Simulation summary

Within DFT (PBE), Fe2MnNi [P2/m, monoclinic] (remark: not the ground state) is found to have an avg. NN distance at the Mn site (12 neighbors) of 2.487 Å.
Within DFT (PBEsol), BaCoOSe [Cmcm, orthorhombic] ((001) in-plane biaxial strain of +1.2%) is found to have a lattice parameter a of 4.088 Å, a lattice parameter b of 12.96 Å, a unit-cell edge length c of 6.078 Å, a crystal density of 6.009 g/cc, an average nearest-neighbor distance of 2.278 Å and a minimum distance from Se to its nearest neighbors of 2.419 Å.
YPb3 [Pm-3m, cubic] was studied in SevenNet-0 (machine-learned potential), where its polycrystalline P-wave velocity equals 2.433 km/s, its speed of sound (shear waves, polycrystal) equals 0.868 km/s and its Debye temperature from elastic constants equals 95.23 K.
Zr3TiO6Se2 [Pm] was studied in r2SCAN meta-GGA (remark: doubtful), where its effective mass of electrons equals 2.90 m0.
TiRuO4 [P-421m] (-0.5% uniaxial strain along [001]) was studied in SevenNet-0 (machine-learned potential), where its strain energy equals 0.142 meV per atom and its uniaxial stress (tension positive) equals -0.868 GPa.
An isolated sheet of Sn2ZrPtS4Se4 (uniaxially strained in-plane by +0.75%, normal to a shortest lattice vector) was studied in PBE0@PBE, where its electron affinity χ equals 5.00 eV.
Cs2InAuBr6 [Fm-3m, cubic] was studied in DFT (PBE), where its atomic volume equals 34.5 Å³ per atom.
Within PBE+U, Ba2LuCr3O8 [P4/mmm] is found to have a magnetic moment per atom of 0.00 μB/atom.